First-principles data

| Compound | Case | Method | Remark | Result |
|---|---|---|---|---|
| V_O with added H near the a-Al2O3/a-InGa3Zn2O8 interface | 4.9 Å into the amorphous InGa3Zn2O8 from interface 1 | r2SCAN | one site in one model; the passivant doesn't stay bonded at the defect; its depth differs with its charge; this method missed its lab check | O–H bond length in charge state +3 1.016 Å; harmonic O-H stretch frequency at charge +3 2703 cm-1; anharmonic O-H stretch vibration wavenumber, q = +3 2145 cm-1; harmonic O-D bond-stretching wavenumber, charge state q = +3 1968 cm-1; ν_anh(O-D), charge +3 1681 cm-1 |
| V_O with added H near the a-HfO2/a-InGaZnO4 interface | 1.1 Å into the amorphous HfO2 from interface 1 | r2SCAN | one site in one model; the passivant doesn't stay bonded at the defect; this method missed its lab check | O–H bond length in charge state +3 1.003 Å; harmonic O-H stretch frequency at charge +3 2990 cm-1; anharmonic O-H stretch vibration wavenumber, q = +3 2573 cm-1; harmonic O-D bond-stretching wavenumber, charge state q = +3 2177 cm-1; ν_anh(O-D), charge +3 1963 cm-1 |
| defect complex of Sn_Ga and H near the interface of amorphous SiO2 on amorphous InGaZnO4 | 2.6 Å into the amorphous InGaZnO4 from interface 1 | r2SCAN | one site in one model; this method missed its lab check | O–H bond length in charge state +2 1.015 Å; harmonic O-H stretch frequency at charge +2 2761 cm-1; harmonic O-D bond-stretching wavenumber, charge state q = +2 2010 cm-1; ν_anh(O-D), charge +2 1723 cm-1 |
| Sn on In's site with added H near the interface of amorphous HfO2 on amorphous In3GaZn2O8 | 1.5 Å into the amorphous In3GaZn2O8 from interface 1 | r2SCAN | one site in one model; this method missed its lab check | O–H bond length in charge state +2 0.984 Å; harmonic O-H stretch frequency at charge +2 3335 cm-1; anharmonic O-H stretch vibration wavenumber, q = +2 3036 cm-1; harmonic O-D bond-stretching wavenumber, charge state q = +2 2428 cm-1; ν_anh(O-D), charge +2 2271 cm-1 |
| defect complex of Sn_In and H near the interface of amorphous Al2O3 on amorphous In3GaZn2O8 | 6.6 Å into the amorphous In3GaZn2O8 from interface 1 | r2SCAN | one site in one model; this method missed its lab check | O–H bond length in charge state +2 1.014 Å; harmonic O-H stretch frequency at charge +2 2754 cm-1; harmonic O-D bond-stretching wavenumber, charge state q = +2 2005 cm-1; ν_anh(O-D), charge +2 1713 cm-1 |
| H interstitial in amorphous Ga2O3 | charge 0, as a hydroxyl whose O is bonded to Ga at 1.89 Å, Ga at 2.11 Å, with the next O 2.61 Å from H | r2SCAN | a learned potential made the glass | interatomic distance of the O–H bond 0.978 Å; Bader charge of the hydrogen atom 0.56 e |
| defect complex of Al_Ga and H near the interface of amorphous Al2O3 on amorphous InGaZnO4 | 0.4 Å into the amorphous InGaZnO4 from interface 1 | r2SCAN | one site in one model; this method missed its lab check | O–H bond length in charge state +1 0.970 Å; harmonic O-H stretch frequency at charge +1 3657 cm-1; anharmonic O-H stretch vibration wavenumber, q = +1 3451 cm-1; harmonic O-D bond-stretching wavenumber, charge state q = +1 2662 cm-1; ν_anh(O-D), charge +1 2553 cm-1 |
| O vacancy with added 2 H near the interface of amorphous Al2O3 on β-Ga2O3(-201) | 1.1 Å into the β-Ga2O3 from interface 1 | r2SCAN | one site in one model; the passivant doesn't stay bonded at the defect; this method missed its lab check | O–H bond length in charge state +4 0.973 Å; harmonic O-H stretch frequency at charge +4 3581 cm-1; anharmonic O-H stretch vibration wavenumber, q = +4 3364 cm-1; harmonic O-D bond-stretching wavenumber, charge state q = +4 2607 cm-1; ν_anh(O-D), charge +4 2492 cm-1 |
| near-interface O vacancy with 2 incorporated H atoms in an amorphous Al2O3/bixbyite In2O3(001) stack | 1.2 Å into the amorphous Al2O3 from interface 1 | r2SCAN | one site in one model; the passivant doesn't stay bonded at the defect; its depth differs with its charge; this method missed its lab check | O–H bond length in charge state +4 0.996 Å; harmonic O-H stretch frequency at charge +4 3119 cm-1; anharmonic O-H stretch vibration wavenumber, q = +4 2773 cm-1; harmonic O-D bond-stretching wavenumber, charge state q = +4 2270 cm-1; ν_anh(O-D), charge +4 2090 cm-1 |
| O-deficient site (V_O) with 2 H added, close to the a-Al2O3/a-InGaZn4O7 interface | 0.4 Å into the amorphous Al2O3 from interface 2 | r2SCAN | one site in one model; the passivant doesn't stay bonded at the defect; this method missed its lab check | O–H bond length in charge state +4 0.968 Å; harmonic O-H stretch frequency at charge +4 3700 cm-1; anharmonic O-H stretch vibration wavenumber, q = +4 3518 cm-1; harmonic O-D bond-stretching wavenumber, charge state q = +4 2693 cm-1; ν_anh(O-D), charge +4 2597 cm-1 |
| near-interface O vacancy with added NH, for a-HfO2 on a-InGaZn4O7 | 0.6 Å into the amorphous InGaZn4O7 from interface 1 | r2SCAN | one site in one model; the passivant doesn't stay bonded at the defect; this method missed its lab check | O–H bond length in charge state +4 0.973 Å; harmonic O-H stretch frequency at charge +4 3610 cm-1; anharmonic O-H stretch vibration wavenumber, q = +4 3419 cm-1; harmonic O-D bond-stretching wavenumber, charge state q = +4 2628 cm-1; ν_anh(O-D), charge +4 2526 cm-1 |
| defect complex of Al_Ga and H near the interface of amorphous HfO2 on amorphous InGa3Zn2O8 | 3.0 Å into the amorphous InGa3Zn2O8 from interface 1 | r2SCAN | one site in one model; this method missed its lab check | O–H bond length in charge state +1 0.970 Å; harmonic O-H stretch frequency at charge +1 3678 cm-1; anharmonic O-H stretch vibration wavenumber, q = +1 3493 cm-1; harmonic O-D bond-stretching wavenumber, charge state q = +1 2678 cm-1; ν_anh(O-D), charge +1 2579 cm-1 |